Simulation summary

* selenium(IV) oxide (SeO2) (space group Cccm): r2SCAN+rVV10 density 3.54 g/cm³, energy above competing phases 46 meV/atom, cohesive energy 3.51 eV/atom [experiment: SeO2 (selenolite, tetragonal, P42/mbc): density 4.161 g/cm³ (299 K, X-ray diffraction)]
* AgHf2IrTe4 (space group Fd-3m): r²SCAN net moment 0.00 μB per atom
* F2MnMoO4 (space group P1): r2SCAN+U net moment 0.00 μB per atom
* AuKS2Zn (space group Cmme): HSE06 computed least direct gap 2.49 eV
* LiMoNaO4 (space group Imma): r²SCAN density 3.74 g/cm³, cohesive energy 5.05 eV/atom
* F11Li7Zn2 (space group P1): r²SCAN energy of formation -2.96 eV per atom
* MgNaO4V (space group R-3): r2SCAN+rVV10 energy of formation -2.68 eV per atom
* CuLa4O7 (space group C2/m): r²SCAN volume 15.2 Å³ per atom
* C2CoMnO6 (space group P2_1/c): r²SCAN largest atomic moment 4.23 μB, magnetisation 0.00 T, lead of parallel spins over the best other order -19 meV per magnetic atom
* Tl3TaS4 (space group Pmn21): PBE density 5.50 g/cm³, energy above competing phases 22 meV/atom, cohesive energy 3.97 eV/atom
* Cs2TlCrF6 (space group Fm-3m): PBE energy of formation -2.61 eV per atom
* GaTi3 (space group Pm-3n): PBE net moment 0.00 μB per atom